First-principles data

[r2SCAN+rVV10] NaGeB3 (space group R-3m): magnetic moment = 0.00 μB per atom
[r2SCAN] ThCo (space group Cmcm): magnetic moment = 0.00 μB per atom
[r2SCAN] Ba2Mg14Pt8Cu21 (space group P-3m1): magnetic moment = 0.00 μB per atom
[r2SCAN+rVV10] Pb11GdSbTe17 (space group P1) (remark: the magnetic order is undecided): magnetic moment = 0.23 μB per atom
[r2SCAN] Sc3HfN (space group R-3m) (remark: the magnetic order is undecided): magnetic moment = 0.00 μB per atom
[HSE06] Hf2B2O7 (space group P21/m): magnetic moment = 0.00 μB per atom
[revTPSS] OsPd12Pt12Cu7 (space group Pm-3m): magnetic moment = 0.00 μB per atom
[HSE06] Mg2Sc2Sn2O9 (space group Pbcn): magnetic moment = 0.00 μB per atom